| Compound | Space group | Case | Functional | Result |
|---|---|---|---|---|
| cubic IrSi2 | Fm-3m | - | r²SCAN | density of states within about 0.2 eV of the Fermi level 0.296 states/eV per atom; mean Fermi velocity 8.969 10⁵ m/s; shear modulus (Hill average) 25.83 GPa; Young's modulus (Hill average) 74.26 GPa; elastic constant C11 217.1 GPa; elastic constant C12 189.4 GPa |
| Ga2TeS | P4/mmm | at 4 GPa | GGA-PBEsol | density of states within about 0.2 eV of the Fermi level 0.330 states/eV per atom; mean Fermi velocity 9.163 10⁵ m/s |
| orthorhombic Ag2Cu3Rh | Amm2 | - | r2SCAN+rVV10 | density of states within about 0.2 eV of the Fermi level 0.345 states/eV per atom |
| tetragonal Cu2PtSc2 | I4/mmm | -2.4% uniaxial strain along [110], other dimensions held | GGA-PBEsol | density of states within about 0.2 eV of the Fermi level 0.375 states/eV per atom; energy relative to the unstrained cell 6.934 meV/atom; uniaxial stress, positive in tension -6.080 GPa |
| IrGa | Pnma | - | MS0 | density of states within about 0.2 eV of the Fermi level 0.446 states/eV per atom |
| V4Mo3Ir | P4/mmm | - | LDA | density of states within about 0.2 eV of the Fermi level 0.874 states/eV per atom |
| tetragonal Ag2CoSc3 | P4/mmm | +1.5% biaxial strain in the (001) plane | GGA-PBEsol | density of states within about 0.2 eV of the Fermi level 0.856 states/eV per atom; spin polarisation near the Fermi level -1.10 %; largest spin moment on one atom 0.698 μB; magnetocrystalline anisotropy (positive for an easy axis) 0.012 meV/atom; magnetocrystalline anisotropy per volume (positive for an easy axis) 0.108 MJ/m³; orbital moment of the most magnetic element 0.043 μB |
| trigonal Eu2O2Te | P-3m1 | - | LDA (VWN) | density of states within about 0.2 eV of the Fermi level 2.281 states/eV per atom; spin polarisation near the Fermi level 91.30 %; largest spin moment on one atom 6.284 μB |
| trigonal MoZrS2Te2 | P3m1 | - | LDA | density of states within about 0.2 eV of the Fermi level 0.420 states/eV per atom |
| orthorhombic PbSnMn | Ima2 | - | HSE | density of states within about 0.2 eV of the Fermi level 0.464 states/eV per atom; spin polarisation near the Fermi level -20.18 %; largest spin moment on one atom 4.392 μB |
| monoclinic RuCoP2 | P2_1/m | +1% uniaxial strain along [010], other dimensions held | r²SCAN | density of states within about 0.2 eV of the Fermi level 0.280 states/eV per atom; energy relative to the unstrained cell 1.103 meV/atom; uniaxial stress, positive in tension 3.140 GPa |
| monoclinic InAg2Ni3 | C2 | - | HSE | density of states within about 0.2 eV of the Fermi level 0.397 states/eV per atom |
| fcc elemental gallium | - | - | r2SCAN+D3(BJ) | density of states within about 0.2 eV of the Fermi level 0.362 states/eV per atom; mean Fermi velocity 17.27 10⁵ m/s; energy relative to the Pa-3 structure -32.84 meV/atom |
| tetragonal WCo2Ge3 | P-4m2 | - | GGA-PBEsol | density of states within about 0.2 eV of the Fermi level 0.211 states/eV per atom; shear modulus (Hill average) 67.69 GPa; Young's modulus (Hill average) 180.4 GPa; elastic constant C11 301.3 GPa; elastic constant C12 118.5 GPa; elastic constant C13 119.8 GPa |
| ZrCo3B2 | P6/mmm | - | r2SCAN+rVV10 | density of states within about 0.2 eV of the Fermi level 0.489 states/eV per atom |
| trigonal VW2S4Te2 | P3m1 | - | HSE06+D3(BJ) | density of states within about 0.2 eV of the Fermi level 0.079 states/eV per atom; spin polarisation near the Fermi level -73.02 %; largest spin moment on one atom 0.954 μB |